We ran HSE06+D3(BJ) on substitutional Sn on the Te site in PtTe [#166] (1 in 14) (remark: doubtful: it includes the strain energy of another functional's geometry) and found that its substitution energy is 0.26 eV. When Ru substituting for In (site 4 of 4) in In6P5As [Pmm2] (1 in 12) is calculated with MS-PBEl (remark: doubtful: it includes the strain energy of another functional's geometry), the substitution energy is 1.80 eV. We ran r²SCAN on substitutional Hf on the Ti site (12-fold site) in Ti6MnP2 [#157] (1 in 18) (remark: doubtful: the cells may differ in a second way, such as a distortion that only some of them made, so their differences needn't come from the stated change) and found that its substitution energy is 0.30 eV. When substitutional Zn on the Al site in NiCuAl2 [#225] (1 in 16) is calculated with GGA-PBEsol, the substitution energy is 0.45 eV. We ran r²SCAN+SOC on substitutional In on the Ga site in SrCaPdGa [#5] (1 in 7) (remark: doubtful: it includes the strain energy of another functional's geometry) and found that its substitution energy is 0.13 eV. When substitutional Pb on the Sb site (site 1 of 2) in Ca8Sb5Te [#82] (1 in 10) is calculated with GGA-PBEsol, the substitution energy is 1.46 eV. We ran GGA-PBEsol on substitutional Bi on the Te site in BaH2TeO2F4 [#31] (1 in 4) and found that its substitution energy is 0.76 eV. When substitutional Cl on the Te site (site 2 of 2) in Ga8Te2Se5S [#1] (1 in 4) is calculated with r²SCAN+D3(BJ)-ATM (remark: doubtful: it includes the strain energy of another functional's geometry), the substitution energy is -0.03 eV. We ran HSE on substitutional Sb on the Ge site (4-fold site) in Sr2ScIr4Ge3 [#115] (1 in 12) and found that its substitution energy is -0.79 eV. When substitutional Nb on the Sc site (4-fold site) in Sc2CrC2 [#12] (1 in 12) is calculated with r²SCAN, the substitution energy is 0.00 eV. When substitutional Se on the S site (next to 3 Hf and 3 Sc) in Sc3HfC2S2 [#156] (1 in 8) is calculated with HSE, the substitution energy is 0.71 eV. When Zn substituting for Ni in δ-Al3Ni2 [P-3m1] (1 in 12) is calculated with GGA-PBEsol, the substitution energy is 1.35 eV. We ran DFT-LDA on Br substituting for P (site 2 of 2) in CdP2 [Pna21] (1 in 16) (remark: doubtful: it includes the strain energy of another functional's geometry) and found that its substitution energy is 0.19 eV. When As substituting for O (2-fold site) in Ba5V5O14 [P-3m1] (1 in 14) is calculated with GGA-PBEsol (remark: doubtful), the substitution energy is 4.28 eV. When substitutional Ta on the W site in WZnAl2 [#119] (1 in 9) is calculated with PET-OMAD-S (machine-learned potential), the substitution energy is -0.39 eV. When substitutional Ti on the Fe site in LiLa2FeO6 [#148] (1 in 4) is calculated with r²SCAN+rVV10 (remark: not the ground state), the substitution energy is -3.83 eV. We ran MACE-MPA-0 (machine-learned potential) on Cr substituting for Mo in W2MoTe6 [P-6m2] (1 in 4) (remark: doubtful: it includes the strain energy of another functional's geometry) and found that its substitution energy is 1.08 eV. We ran r²SCAN on substitutional Ag on the Pt site in La2PtCu3 [#69] (1 in 6) and found that its substitution energy is 1.77 eV. When substitutional Al on the Ga site (site 4 of 5) in In3Ga5P7As [#25] (1 in 10) is calculated with HSE (remark: doubtful: it includes the strain energy of another functional's geometry), the substitution energy is -0.39 eV. We ran r²SCAN on Gd substituting for V in α-Sr2VO4 [I4/mmm] (1 in 5) and found that its substitution energy is 0.16 eV. When substitutional N on the S site (site 6 of 8) in Mo2VReS8 [#8] (1 in 16) is calculated with HSE06+D3(BJ), the substitution energy is 1.25 eV. When substitutional Se on the O site in lithium niobite (LiNbO2) (1 in 16) is calculated with r²SCAN+rVV10, the substitution energy is 5.37 eV. We ran SG4 on substitutional Sb on the Sn site (site 2 of 3) in SnGeTe2 [#5] (1 in 9) (remark: doubtful: it includes the strain energy of another functional's geometry) and found that its substitution energy is 0.73 eV. We ran BEEF-vdW on substitutional Cu on the Ir site (11-fold site) in Ir3Si2 [#164] (1 in 18) and found that its substitution energy is 1.52 eV.